At the PBE0 level, KZrSnF7 in #53 shows a high-frequency dielectric constant of 2.47, a frequency of the lowest-lying optic mode at the zone centre of 34 cm-1 and a maximum phonon frequency ω_max at Γ (with NAC) of 562 cm-1. At the r2SCAN meta-GGA level, Ca3PbSe4 in #47 shows an E_form of -1.9 eV/atom.